When a nearest-neighbor S_N–Si_Al pair in w-aluminum nitride (charge 0, atom: S with 3 Al at 2.20 to 2.24 Å and 1 Si at 2.50 Å, part of the defect) is calculated with PBEsol ΔSCF on r²SCAN geometries (remark: such values missed their lab check, which had only other elements), the S 2p XPS chemical shift vs. S on the N site (q = +1) is -0.90 eV.